{"compound": "4H-silicon carbide", "space_group": "P6_3mc, No. 186", "system": "interstitial F atom complexed with Si on the C site, cubic-like C lattice site (k), N↑ − N↓ = 1 at charge +2 and 0 at charge +1 (moments in μB), local-minimum but not lowest-energy structure at charge +2", "method": "HISS", "remark": "one charge is never the lowest (negative U); one vibration describes it poorly; such barriers missed their lab check, and real ones can be far lower", "classical capture barrier from the configuration-coordinate curves (hole capture at charge +1) [eV]": 0.08, "Marcus capture barrier (hole capture at charge +1) [eV]": 0.03}
{"compound": "C", "space_group": "Fd-3m", "system": "N on C's site next to Sn on C's site, charge 0, spin 1/2, about Cs symmetry, nucleus: N with 2 C at 1.41 Å and 1 Sn at 1.85 Å, part of the defect, 2.01 Å from the atom with the most spin", "method": "DD-PBE0 on HSE06 geometries", "isotropic ¹⁴N hyperfine coupling a [MHz]": 128, "axial ¹⁴N hyperfine coupling b (A∥ = a + 2b) [MHz]": 10.1, "quadrupole coupling eQVzz/h of ¹⁴N [MHz]": 3.96, "net spin on the atom (in its Voronoi cell) [electrons]": 0.193}
{"compound": "gas-phase dissociative ionization e⁻ + AlMe2(hmds) → AlMe2⁺ + hmds + 2 e⁻", "system": "hmds: bis(trimethylsilyl)amido", "method": "PBE0-D3(BJ)//ωB97X-D3(BJ)", "remark": "not checked against measurements", "thermochemical threshold energy at 0 K [eV]": 10.89}
{"compound": "monoclinic hafnia", "space_group": "P2_1/c, No. 14", "system": "W-on-Hf substitution complexed with a La-on-Hf substitution, charge +2, spin 1/2, about C1 symmetry, nucleus: W with 7 O at 1.83 to 2.23 Å, part of the defect, 4.6 Å from the atom with the most spin", "method": "DD-PBE0 on HSE06 geometries", "net spin on the atom (in its Voronoi cell) [electrons]": 0.000}